Calculated properties

formula & symmetry & case & method & remark & highest-frequency Γ mode without LO–TO splitting [1/cm] \\
\hline
BAl2P2Sb & No. 156 & - & PET-MAD-S 1.6 (machine-learned potential) & without LO-TO splitting & 662 \\
ZrCu2Hg & Fm-3m & - & HSE06 hybrid DFT & without LO-TO splitting & 201 \\
K2Li2ThO4 & No. 12 & - & HSE06 hybrid DFT & without LO-TO splitting & 581 \\
Cu2CdSiS2Te2 & Fmm2 & at 2 GPa & DFT (PBEsol) & without LO-TO splitting & 441 \\
MnFe2Ga & No. 225 & in the MnFe2Si lattice & DFT (PBEsol) & without LO-TO splitting & 316 \\
Cd2Zn5S4Se3 & No. 160 & - & Stillinger-Weber (force field) & without LO-TO splitting & 450 \\
LaYMn2Co2As4 & No. 21 & in the LaYMn2Co2P4 lattice & DFT (PBEsol) & without LO-TO splitting & 393 \\
BaPtSn2Si & No. 107 & - & PET-OMat-S (machine-learned potential) & without LO-TO splitting & 311 \\